| Compound | System | Theory | Remark | (+2/0) charge transition level above the VBM of amorphous ZrO₂ [eV] | EC − Et (+2/0, a-ZrO₂) [eV] | (+2/0) charge transition level above the VBM of amorphous Al₂O₃ [eV] | EC − Et (+2/0, a-Al₂O₃) [eV] |
|---|---|---|---|---|---|---|---|
| O vacancy in the vicinity of the a-Al₂O₃/a-ZrO₂ interface | 3.0 Å into the amorphous Al2O3 from interface 1, at a site bonded to 3 Al | HSE06 | one site in one model; the glass itself may hold the carrier; not converged with the cell's size; a lower structure may be missing; this method missed its lab check | 4.34 | 0.73 | 4.28 | 1.15 |